PBEsol predicts that Tl4AgScH8 (Cmmm) has a mean density of states in a window of roughly ±0.4 eV centred on E$_F$ of 0.282 states/eV per atom.
r2SCAN gives AuCo$_9$In$_2$ (Cmmm, #65) (pressurized to 6 GPa) a mean density of states in a window of roughly ±0.4 eV centred on E$_F$ of 0.873 states/eV per atom, an electron spin polarization in an energy window around E$_F$ of -67.71 % and a maximum site-projected spin moment of 1.889 Bohr magnetons.
PBEsol gives La2V2O7 (Fd-3m) (remark: doubtful) a mean density of states in a window of roughly ±0.4 eV centred on E$_F$ of 0.458 states/eV per atom and an electron spin polarization in an energy window around E$_F$ of 97.88 %.
PBEsol gives ordered Hf$_{0.25}$Ti$_{0.75}$Si$_2$ (Amm2, #38) a mean density of states in a window of roughly ±0.4 eV centred on E$_F$ of 0.278 states/eV per atom.
WC predicts that AlB$_5$N$_3$P$_3$ (Amm2, #38) (pressurized to 3 GPa) (remark: doubtful) has a mean density of states in a window of roughly ±0.4 eV centred on E$_F$ of 0.129 states/eV per atom.
r2SCAN+D3(BJ) gives TaMo$_3$S$_6$Se$_2$ (Imm2, #44) (remark: doubtful) a mean density of states in a window of roughly ±0.4 eV centred on E$_F$ of 0.225 states/eV per atom.
PBE gives Ti$_3$MoAl$_8$ (Imm2, #44) (biaxially strained by +3% in the (001) plane) a mean density of states in a window of roughly ±0.4 eV centred on E$_F$ of 0.581 states/eV per atom.
AM05 gives cementite-type Pd$_3$P ([010] axis strained uniaxially by +0.8%) a mean density of states in a window of roughly ±0.4 eV centred on E$_F$ of 0.384 states/eV per atom.
LDA (VWN) gives ordered Hf$_{2.5}$Zr$_{0.5}$CN$_2$ (P$\bar{3}$m1, #164) a mean density of states in a window of roughly ±0.4 eV centred on E$_F$ of 0.265 states/eV per atom.
PBEsol predicts that Mn$_3$GaN (Pm$\bar{3}$m, #221) (spin polarisation off) has a mean density of states in a window of roughly ±0.4 eV centred on E$_F$ of 1.424 states/eV per atom.
WC gives MoNb5CN5 (P3m1) (at 8 GPa) a mean density of states in a window of roughly ±0.4 eV centred on E$_F$ of 0.486 states/eV per atom.
GFN1-xTB (tight binding) predicts that ordered Ta$_{0.5}$Nb$_{0.5}$MoS$_4$ (Imm2, #44) (biaxially strained by -1% in the (010) plane) has a mean density of states in a window of roughly ±0.4 eV centred on E$_F$ of 0.413 states/eV per atom, an E(ε) − E(0) of 1.918 meV atom⁻¹ and an average of the two in-plane principal stresses (tension taken as positive) of -1.886 GPa.
PBEsol predicts that TaW$_5$CN$_5$ (P3m1, #156) (lattice fixed to that of TaNb$_5$CN$_5$) has a mean density of states in a window of roughly ±0.4 eV centred on E$_F$ of 0.521 states/eV per atom.
PBE gives V2O3 (Pnma) (on the lattice of Ti2O3) a mean density of states in a window of roughly ±0.4 eV centred on E$_F$ of 0.718 states/eV per atom, an electron spin polarization in an energy window around E$_F$ of 66.71 % and a maximum site-projected spin moment of 1.704 Bohr magnetons. In experiments on unstrained V2O3 (monoclinic, C2/c), the ordered moment is 1.25 μB (for V, antiferromagnetic phase).
PBE predicts that Zr$_3$O (R32, #155) has a mean density of states in a window of roughly ±0.4 eV centred on E$_F$ of 0.653 states/eV per atom.
LDA predicts that MnFe$_3$Ge$_8$ (C222, #21) has a mean density of states in a window of roughly ±0.4 eV centred on E$_F$ of 0.594 states/eV per atom, an electron spin polarization in an energy window around E$_F$ of -20.78 % and a maximum site-projected spin moment of 1.145 Bohr magnetons.
LDA predicts that HfTaV4N6 (P3m1) (-1.6% biaxial strain in the (10-10) plane) has a mean density of states in a window of roughly ±0.4 eV centred on E$_F$ of 0.665 states/eV per atom, an E(ε) − E(0) of 8.236 meV atom⁻¹ and an average of the two in-plane principal stresses (tension taken as positive) of -8.621 GPa.
PBEsol gives TiVSi (R3m, #160) a mean density of states in a window of roughly ±0.4 eV centred on E$_F$ of 0.954 states/eV per atom.
SCAN predicts that RbNi$_4$In$_6$ (P$\bar{6}$m2, #187) has a mean density of states in a window of roughly ±0.4 eV centred on E$_F$ of 0.468 states/eV per atom.
PBEsol predicts that CoNi$_3$Ge$_2$Si$_2$ (Pmm2, #25) has a mean density of states in a window of roughly ±0.4 eV centred on E$_F$ of 0.368 states/eV per atom.
AM05 gives ordered Ta$_{0.5}$Nb$_{0.5}$Co$_2$ (R$\bar{3}$m, #166) (biaxially strained by +4.5% in the (0001) plane) a mean density of states in a window of roughly ±0.4 eV centred on E$_F$ of 1.555 states/eV per atom, an electron spin polarization in an energy window around E$_F$ of -12.68 % and a maximum site-projected spin moment of 0.754 Bohr magnetons.
PBEsol gives Co3NiSi8 (C2/m) (-0.5% uniaxial strain along [010]) a mean density of states in a window of roughly ±0.4 eV centred on E$_F$ of 0.280 states/eV per atom, an E(ε) − E(0) of 0.221 meV atom⁻¹ and a longitudinal stress in uniaxial tension (+) or compression (−) of -1.056 GPa.
r2SCAN predicts that Ru$_2$PdNi$_2$Si$_{10}$ (R3m, #160) has a mean density of states in a window of roughly ±0.4 eV centred on E$_F$ of 0.288 states/eV per atom.
r2SCAN gives ordered Zr$_{0.5}$Ti$_{0.5}$N (C2/m, #12) a mean density of states in a window of roughly ±0.4 eV centred on E$_F$ of 0.383 states/eV per atom.